First-principles data

At the PBEsol on r2SCAN geometries level, Rh on Ti's site in Ti2AlC [P63/mmc] (remark: not checked against measurements) shows a solution energy (against bulk Rh and bulk Ti) of 1.29 eV.
According to r2SCAN on HSE06 geometries, a defect pair of a substitutional Si impurity at the As site and a substitutional Zn impurity at the Ga site (Si<sub>As</sub>–Zn<sub>Ga</sub>) in zinc blende gallium arsenide (charge -1, spin 1/2, about C3v symmetry, nucleus: As with 4 Ga at 2.45 to 2.46 Å, 8.05 Å from the atom with the most spin, mean of 3 alike) (remark: the isotropic part lacks core polarization; in a test radical the isotropic part was over 25% off the all-electron value) has an isotropic ⁷⁵As hyperfine coupling a of 11.2 MHz and an axial ⁷⁵As hyperfine coupling b (A∥ = a + 2b) of 5.26 MHz.
At the transition-state theory on r2SCAN on r2SCAN+rVV10 geometries level, one H2O molecule in borosilicate glass (Si<sub>30</sub>B<sub>8</sub>O<sub>72</sub> model, Si:B = 15:4) (remark: not checked against measurements; the glass is a bond-switching model; may hold only below about 10^5 Pa; uncertain by an order of magnitude or more; a real film may be far more permeable; in some cells what the saddle joins is unconfirmed, or the barrier is only a lower bound for its path, or a lower path may be missing) shows a log10 of the permeability in mol/(m s Pa) (dilute gas, 25 °C, median over 5 cells) of -23.1.
At the r2SCAN with a full core hole level, an O atom (neighbours Ga at 1.84 Å (which has 4 O), Zn at 1.90 Å (3 O), Zn at 2.13 Å (4 O), In at 2.37 Å (6 O); 3.01 Å from the defect) at an O vacancy (charge +2; the missing O was bonded to 1 In, 1 Ga and 1 Zn; nearest metals Zn at 2.4 Å, In at 2.9 Å, Ga at 3.2 Å, Ga at 3.3 Å and Ga at 3.4 Å) in amorphous oxide with a metal composition of In:Ga:Zn = 1:3:2 (1 eV line broadening, absolute energy scale set by the measured peak of ZnO) (remark: not checked against measurements; a learned potential made the glass) shows a peak cross-section of the O K-edge absorption (the only peak) of 1.22 Mb.
According to PBE0-D3(BJ)/SMD//B3LYP-D4, the aqueous cleavage of the Si-Si bond of SiH(OSiH3)2-SiH3 (a cluster model of silicon's native oxide) by OH⁻ with N(CH3)4⁺ (3 additional explicit water molecules, 1 M preassociated etchant, associative pathway) (remark: this method missed its lab check) has a Gibbs energy of the product complex relative to the separated reactants (25 °C) of -113.4 kJ/mol.
According to DFT-r2SCAN, Ta-for-Co substitution at the Σ11 (113)[1-10] symmetric tilt grain boundary in cubic fluorite-type CoSi<sub>2</sub> (solute swapped for a Co atom 1.3 Å from the plane of the boundary, one per 0.94 nm² of boundary area) (remark: not checked against measurements) has a segregation energy from its most stable form, off the lattice sites beside an empty Co site, in bulk CoSi2 (negative if bound) of -1.48 eV.
At the HSE06 ΔSCF on r2SCAN geometries level, a defect pair of a substitutional Al impurity at the Y site and a substitutional N impurity at the O site (Al<sub>Y</sub>–N<sub>O</sub>) in bixbyite yttrium oxide (charge +3, on the Y site with 6 O at 2.25 to 2.33 Å, atom: Al with 3 O at 1.76 to 1.78 Å and 1 N at 1.91 Å, part of the defect) (remark: such values missed their lab check, which had only other elements) shows a core-level Al 2p binding-energy shift (relative to Al on Y's site at charge 0) of 0.35 eV.
According to PBE0-D3(BJ)//ωB97X-D3(BJ), the gas-phase dissociative ionization e⁻ + TaCl3(OiPr)2 → TaCl2(OiPr)2⁺ + Cl + 2 e⁻ (remark: not checked against measurements) has a thermochemical threshold energy at 0 K of 9.64 eV.
According to r2SCAN+rVV10, a gain peak (mostly the bend of OH bonded to Si) in the infrared difference spectrum (after less before, reacting groups only, field normal to the surface, 20 cm-1 line width) of the step O-H* + Hf(OEt)4 → O-Hf(OEt)3* + EtOH on alpha-cristobalite SiO<sub>2</sub> (101) surface carrying 4.9 × 10¹⁴ single silanols/cm² (cell covering 1.6 square nanometres) (remark: such values missed their lab check in r2SCAN+rVV10; the product may have lower forms) has a harmonic wavenumber of 1141 cm-1.
According to DFT-r2SCAN, GaP (F-43m) with Cd on 6.25% of the Ga sites (1.5×10²¹ cm⁻³) (periodic array of neutral dopants, at the undoped r2SCAN lattice) (remark: the same calculation in HSE06 missed its lab check) has a change from spin-orbit coupling in the optical effective mass (undoped host with as many holes in rigid bands) of 3 %.
According to TASK on r2SCAN geometries, Zn2SnO4 (P4122) with Ta on 25% of the Sn sites (3.1×10²¹ cm⁻³) (periodic array of neutral dopants, at the undoped r2SCAN lattice, no spin-orbit coupling) (remark: not checked against measurements; dopant states pin the Fermi level, so the carrier count is an estimate) has a Fermi level above the conduction band edge (undoped host with as many electrons in rigid bands) of 1.490 eV and a density of states at the Fermi level (undoped host with as many electrons in rigid bands) of 2.9e+21 per eV per cm³.
According to r2SCAN+rVV10, the etch step (*Ge)(*Si)(*SiCl)GeCl + Cl(g) → (*Ge)(*SiCl)GeCl2 + *Si• (Cl• breaking the Ge-Si back bond, from the Ge side) on Si<sub>0.5</sub>Ge<sub>0.5</sub>(100)-(2×1) with its dimer atoms each bearing one Cl (at a site where one Ge atom starts bonded to Cl at 2.16, Si at 2.41, Si at 2.47, Ge at 2.44 Å, 1.22 nm² cell) (remark: this method missed its lab check on barriers; one random arrangement of the alloy; other bonds change too; semilocal DFT tends to lower or remove radicals' barriers; the saddle may be that of another motion; without the halogen atom's spin-orbit coupling) has a transition-state energy (relative to the separated reactants) of -0.21 eV.
According to DFT-r2SCAN, an Ag interstitial (Ag<sub>i</sub>) in tetragonal lead titanate has a Bader charge of the Ag atom (defect charge +3) of 1.05 e and a Bader charge of the Ag atom (defect charge +1) of 0.49 e.
At the optB88-vdW//rev-vdW-DF2 level, the reaction AlH3(N(CH3)3)* → AlH2(N(CH3)3)* + H* on Al/Rh-terminated RhAl(110) precovered with 5.9 Cl per nm² (1.01 nm² of surface per periodic cell) (remark: the same calculation in rev-vdW-DF2 missed its lab check on clean surfaces' barriers; the layer rearranges into a higher form than its reference, and a lower one may exist) shows an activation barrier from the adsorbed reactant of 0.17 eV, an energy of the transition state relative to the gas-phase reactant of -2.67 eV and an energy of the transition state less that on the clean surface, both relative to the gas of 0.27 eV.
At the RPBE on r2SCAN+rVV10 geometries level, a short-circuited Mo(110)/wurtzite Zn<sub>0.67</sub>Mg<sub>0.33</sub>O(0001)/Mo(110) capacitor (8-cation-plane film, ordering with zigzag chains of the rarer cation, bcc Mo electrodes strained to the film lattice, single-domain polarization) (remark: the same calculation in r2SCAN+rVV10 missed its lab check; the electrode is strained by up to 5.3%; an interface reacted; carriers spilled into the film in r2SCAN+rVV10, so barriers and fields reflect a pinned band edge, not the interface; includes any change in the interface's bonding) shows a change in the electron barrier on polarization switching (pointing away from the electrode minus toward it) of -0.56 eV.
At the DFT-HSE06 level, polar orthorhombic (Pca21) HfO2 with La on 12.5% of the cation sites, Si on 6.25% of the cation sites and compensating vacancies on 3.12% of the O sites (stress-free, one quasi-random Hf26La4Si2O62 cell) (remark: not checked against measurements) shows a calculated band gap (counting any defect levels) of 5.82 eV.